DFT results

* HgSbAs (R3m), interstitial H: r2SCAN+rVV10 Eb of one added H atom -0.56 eV, volume occupied by a single inserted H atom -5.8 Å^3, ΔM_tot of the cell on adding one H atom 0.00 Bohr magnetons
* Ba6Mg21Al2 (I4/mmm, #139), interstitial hydrogen atom (H_i): r2SCAN Eb of one added H atom 0.92 eV, volume occupied by a single inserted H atom -10.8 Å^3, ΔM_tot of the cell on adding one H atom -0.90 Bohr magnetons